Computed values

Compound & System & Method & Remark & Result \\
\hline
chlorinated α-Al$_{2}$O$_{3}$(0001) with surface densities of 5.1 nm⁻² terminal Cl and 5.1 nm⁻² bridging OH & reaction O-H* + Si2Cl6 → O-Si(SiCl3)Cl2* + HCl (first ligand exchange; SiCl3 = trichlorosilyl), 1.37 nm² supercell & HSE06-D3(BJ)//r2SCAN+rVV10 & not checked against measurements & reactant E$_{ad}$ (negative for exothermic adsorption) -0.44 eV; reaction energy with reactants and products at infinite separation 1.71 eV; E(adsorbed products before desorption) − E(separated reactants) 1.75 eV; ΔE$_{des}$ (gaseous product) -0.04 eV \\
a-SiO$_{2}$ with a surface fluorine concentration of 4.1 at./nm² & etch step (*O)3SiF + CF2(g) → (*O)2SiF-CF2-*O (CF2 inserting into the Si-O back bond), reactive Si starting with F, O, O, O neighbours at 1.56, 1.61, 1.62, 1.64 Å, losing its 1.62 Å bond, 1.45 nm² simulation cell & RPBE//r2SCAN+rVV10 & not checked against measurements; one patch of a glass that a learned potential made; one site of one small amorphous model; the surface is metastable, as it has a lower form & initial-state adsorption energy E$_{ad}$ (negative for binding) 0.28 eV; reaction energy from separated reactants to product -0.96 eV \\
β-Si3N4(0001) with 6.0 Si-H and 6.0 NH per nm² & etch step (*N)2(*NH)SiH + HF(g) → (*N)2SiHF···*NH2 (HF adding across the Si-N back bond (to *NH)), 1.50 nm² cell & HSE06-D3(BJ)//r2SCAN+rVV10 with a ωB97M-V cluster correction & not checked against measurements & initial-state adsorption energy E$_{ad}$ (negative for binding) -0.46 eV; reaction energy from separated reactants to product 0.05 eV \\
Ge(110), with one H on each top Ge atom & etch step (*Ge)(*GeH)2Ge• + SF4(g) → (*Ge)(*GeH)2GeF + SF3(g) (the dangling bond taking F from SF4), 1.36 nm² cell & r2SCAN+rVV10 & not checked against measurements & initial-state adsorption energy E$_{ad}$ (negative for binding) -0.44 eV; ΔE$_{rxn}$ from isolated reactants to adsorbed products (before desorption) -1.12 eV \\
diamond(100)-(2×1), with one H on each dimer atom & etch step (*C)2(*CH)CH + CF3(g) → (*C)2(*CH)C• + CHF3(g) (CF3• taking H), 1.01 nm² cell & RPBE//r2SCAN+rVV10 & not checked against measurements & initial-state adsorption energy E$_{ad}$ (negative for binding) 0.09 eV; ΔE$_{rxn}$ with reactants and products at infinite separation -0.10 eV; ΔE$_{rxn}$ from isolated reactants to adsorbed products (before desorption) -0.08 eV; E$_{des}$ of the gaseous product -0.02 eV \\
adsorbate-free AlN(10$\bar{1}$0) & reaction N2H4(g) → NH2* + NH2* (dissociative adsorption; NH2 goes to the Al atom and NH2 to the N atom) at two bonded surface atoms (bare Al and bare N), 1.23 nm² surface cell & RPBE//r2SCAN+rVV10 & not checked against measurements & pre-reaction adsorption energy, negative when bound -1.80 eV; E(product, best site found) − E(separated reactants) -2.42 eV \\
otherwise H-covered 4H-SiC(0001) & reaction H(g) + Cl* → HCl(g) (abstraction by a radical) at a surface Si atom, H bonded to a neighbouring Si, A = 0.98 nm² per cell & r2SCAN+rVV10 & not checked against measurements & pre-reaction adsorption energy, negative when bound -0.02 eV; energy of the separated products relative to the separated reactants 0.26 eV; energy of reaction from isolated reactants to adsorbed products, before any product desorbs 0.13 eV; energy required to desorb the gaseous product 0.13 eV \\
Si(100)(2×1)-F, one F atop each dimer atom & etch step (*Si)SiF3 + Br(g) → *Si• + SiBrF3(g) (Br• breaking the last Si-Si back bond; once the site has reacted with 2 F2), 1.18 nm² surface cell & r2SCAN+rVV10 & not checked against measurements; without the halogen atom's spin-orbit coupling & binding energy of the reactant on the surface before reaction (negative if bound) -0.17 eV; ΔE (separated reactants → separated products) -1.69 eV \\